ωB97X-D3(BJ) run on gaseous Al(CF3)3, name: tris(trifluoromethyl)aluminium finished: centre-to-ligand Al–C distance = 2.009 angstrom, smallest C–Al–C bond angle = 119 °, ∠(C–Al–C)_max = 121 °
ωB97X-D3(BJ) run on the transition state of the gas-phase reaction Al(CH3)3 + Si(OH)(OSiH3)3 → Al(OSi(OSiH3)3)(CH3)2 + CH4, singlet path; second reactant: a molecular model of a lone silanol; surface modeled: silica finished: r(Al–C) for the bond being broken = 2.10 angstrom, MBO(Al–C) for the breaking bond = 0.74, r(H–O) for the bond being broken = 1.14 angstrom, MBO(H–O) for the breaking bond = 0.50, r(Al–O) for the bond being formed = 1.92 angstrom, Mayer bond order (MBO) of the Al–O bond being formed = 0.54
ωB97X-D3(BJ) run on intermediate of the gas-phase ligand exchange Ru(C2H5)Cp(CO)2 + AlCl3 → Ru(C2H5)Cl(CO)2 + AlCpCl2, on the singlet surface, new bonds made with the old ones still present finished: Al-C internuclear distance for the bond formed in going from reactants to products = 1.99 angstrom, Al-C Mayer bond order (bond formed by the reaction) = 1.07
ωB97X-D3(BJ) run on gaseous Al(CF3)Cl⁻, singlet, anion of: chloro(trifluoromethyl)aluminium finished: distance between Al and C = 2.147 angstrom, distance between Al and Cl = 2.253 angstrom, C–Al–Cl valence angle = 93 °
ωB97X-D3(BJ) run on AlH(CH₃)₂ + SiHCl₃ → AlH(SiCl₃)(CH₃) + CH₄ silylation transition state in the gas phase, on the S = 0 spin surface finished: r(Al–C) for the bond being broken = 2.10 angstrom, MBO(Al–C) for the breaking bond = 0.69, r(H–Si) for the bond being broken = 1.82 angstrom, MBO(H–Si) for the breaking bond = 0.41, r(Al–Si) for the bond being formed = 2.65 angstrom, Mayer bond order (MBO) of the Al–Si bond being formed = 0.36
PBE0-D3(BJ) run on gaseous [AlMe2Cl]2 finished: distance from the central Al to the ligand C atom = 1.941 angstrom, distance from the central Al to the ligand Cl atom = 2.314 angstrom, intrinsic atomic orbital charge on the central Al = 1.04 e, Bader charge of the central Al atom = 2.34 e, M···M distance (M = central atom) = 3.250 angstrom
ωB97X-D3(BJ) run on gaseous Al(nPr)Cl, name: chloro(propyl)aluminium finished: centre-to-ligand Al–C distance = 1.978 angstrom, distance between Al and Cl = 2.124 angstrom, C–Al–Cl valence angle = 114 °
ωB97X-D3(BJ) run on gas-phase ligand exchange Al(CH3)2Cl + Al(CH3)2Cl → Al(CH3)Cl2 + Al(CH3)3 finished: Al-C distance (reacting bond in the reactant) = 1.94 Å, Al-C Mayer bond order (reacting bond in the reactant) = 1.10, Al-Cl distance (reacting bond in the reactant) = 2.11 Å, Al-Cl Mayer bond order (reacting bond in the reactant) = 1.14, Hirshfeld charge on the Al in the reactant = 0.58 e
ωB97X-D3(BJ) run on gaseous AlMe(PH3), name: methyl(phosphine)aluminium finished: distance between Al and C = 2.016 angstrom, distance between Al and P = 3.036 angstrom, C–Al–P valence angle = 78 °
ωB97X-D3(BJ) run on activated complex through which Pt(CH₃)₂(CO)₂ and AlCl₃ exchange ligands in the gas phase to form Pt(CH₃)Cl(CO)₂ and Al(CH₃)Cl₂, on the S = 0 spin surface finished: r(Al–C) for the bond being formed = 2.00 angstrom, Mayer bond order (MBO) of the Al–C bond being formed = 0.88
ωB97X-D3(BJ) run on product complex for Al(CH₃)₃ + Si(OH)(OSiH₃)₃ → Al(CH₃)₂(OH) + Si(CH₃)(OSiH₃)₃ in the gas phase, singlet; second reactant: a molecular model of a lone silanol; surface modeled: silica finished: scissile Al–C bond distance = 3.48 angstrom, MBO(Al–C) for the bond broken during the reaction = 0.03, scissile Si–O bond distance = 4.03 angstrom, MBO(Si–O) for the bond broken during the reaction = 0.00, Al-O internuclear distance for the bond formed in going from reactants to products = 1.82 angstrom, Al-O Mayer bond order (bond formed by the reaction) = 0.74
ωB97X-D3(BJ) run on reactant complex of the gas-phase ligand exchange Al(CH3)2Cl + Al(CH3)2Cl → Al(CH3)Cl2 + Al(CH3)3, singlet spin state finished: scissile Al–C bond distance = 1.94 angstrom, MBO(Al–C) for the bond broken during the reaction = 1.13, scissile Al–Cl bond distance = 2.30 angstrom, MBO(Al–Cl) for the bond broken during the reaction = 0.62, Al-Cl internuclear distance for the bond formed in going from reactants to products = 2.30 angstrom, Al-Cl Mayer bond order (bond formed by the reaction) = 0.62